{"formula": "reaction Mo(acac)* + H* → Mo* + Hacac* on Mo(321)", "case": "Hacac: acetylacetone (enol), acac: acetylacetonate", "xc": "rev-vdW-DF2", "remark": "this method missed its lab check; a much lower path may exist; only an estimate, as no saddle converged", "activation barrier from the separately adsorbed reactants [eV]": 2.57}
{"formula": "methylated amorphous SiO2 with 2.8 Si-CH3/nm² and 1.4 OH/nm² (model of SiOCH)", "case": "reaction O-H* + Hf(MeCp)2Me(OMe) → O-Hf(MeCp)2(OMe)* + CH4 (Hf(MeCp)2Me(OMe) = methoxo(methyl)bis(methylcyclopentadienyl)hafnium), supercell area of 1.45 nm²", "xc": "HSE06-D3(BJ)//r2SCAN+rVV10", "remark": "r2SCAN+rVV10 missed its lab check on barriers; one patch of a glass that a learned potential made; the slab may have a lower form", "activation barrier (from the adsorbed state) [eV]": 0.92, "transition-state energy (relative to the separated reactants) [eV]": -0.28}
{"formula": "amorphous Ga2O3 (a-Ga2O3)", "case": "O atom (bonded to 3 Ga at 1.90 to 1.93 Å) (the lower in coupling of 2 such), quenched, defect-free, sample ID 2", "xc": "r2SCAN with semicore states", "remark": "such values missed their lab check; a learned potential made the glass", "quadrupole coupling C_Q of ¹⁷O [MHz]": 5.81}
{"formula": "B interstitial solute at the Sigma 5 (210) symmetric tilt grain boundary with tilt axis [001] in CsCl-type NiAl", "case": "optimal segregation site, A = 0.73 nm² per solute atom", "xc": "r2SCAN meta-GGA", "shortest B-Ni distance from the solute [Å]": 2.06, "shortest B-Al distance from the solute [Å]": 2.16, "Bader charge of the B solute [e]": -1.32, "Voronoi volume of the B solute [Å³]": 8.0}